At the BEEF-vdW level, a HfTi2N2(010) slab (space group Immm) (d_slab = 8.2 Å) shows a density of states N(E) averaged over approximately E_F ± 0.2 eV of 0.554 states/eV per atom.

According to v2-sregTM, the (100) surface of BaPtIn3 (space group I4mm) (7.1 Å film) (remark: doubtful) has a density of states N(E) averaged over approximately E_F ± 0.2 eV of 0.647 states/eV per atom.

According to PBEsol, a ThPt2(001) slab (space group I4/mmm) (d_slab = 21.5 Å) has a density of states N(E) averaged over approximately E_F ± 0.2 eV of 0.325 states/eV per atom.

According to HSE06, a BaCa3Pd(10-10) slab (space group P63/mmc) (d_slab = 7.0 Å) (remark: doubtful) has a density of states N(E) averaged over approximately E_F ± 0.2 eV of 0.586 states/eV per atom.